DFT results

- orthorhombic GaCu₃Ni₃Li (Amm2): DFT-r2SCAN N(E) within ~0.2 eV of E_F 0.511 states/eV per atom
- PbSn₃O₄, two-dimensional structure, in-plane uniaxial ε = +0.8%, ⊥ shortest lattice translation: DFT-PBEsol lowest zone-centre optic mode frequency (negative when imaginary) 52.53 cm⁻¹
- h-BN, ε_biax = +1% in the (0001) plane: DFT (LDA) strain energy 5.935 meV/atom, average in-plane normal stress (+ tensile, − compressive) 10.80 GPa
- LaSi6 (Cmcm): DFT-PBE N(E) within ~0.4 eV of E_F 0.437 states/eV per atom
- ordered InSe₀.₅S₀.₅, two-dimensional structure: DFT (LDA) (remark: doubtful: the result may owe much to the strain of another method's geometry) calculated minimum direct energy gap 1.486 eV
- trigonal ordered In₀.₂₅Ga₀.₇₅Se₀.₇₅S₀.₂₅ (P3m1), +1.5% strain along [0001], no Poisson relaxation: PBE+D3(BJ) (remark: without LO-TO splitting) ω_max(Γ) 299 cm⁻¹
- monoclinic VWO₄ (P2₁/c), in the ferromagnetic phase: DFT-PBE E_f -2.1 eV atom⁻¹
- tetragonal CuTh₂ (I4/mcm): DFT-PBEsol lowest zone-centre optic mode frequency (negative when imaginary) 35.65 cm⁻¹
- monoclinic ordered Si₀.₃₇₅Ge₀.₆₂₅ (Pm), ε_biax = +2% in the (010) plane: DFT-PBEsol cell length a 6.955 angstrom, lattice parameter b 3.909 angstrom, unit cell dimension c 13.20 angstrom, density 4.140 g/cm³, mean nearest-neighbour distance 2.424 angstrom, shortest Si–neighbor distance in the first coordination shell 2.383 angstrom
- KScSn2O6 (Pmm2): GLLB-SC effective mass of electrons 0.37 mₑ
- tetragonal CrNbN₂ (P4/mmm), uniaxial strain ∥ [100]: -1.5%: DFT-r2SCAN N(E) within ~0.2 eV of E_F 0.426 states/eV per atom, average Fermi velocity 6.192 10⁵ m/s, electron spin polarization in an energy window around E_F 10.08 %, largest atomic spin magnetic moment 2.825 μ_B
- K2NiF4-type ZrSr₂O₄, ε_biax = +0.8% in the (001) plane: revTPSS (remark: doubtful) effective mass of electrons 0.53 mₑ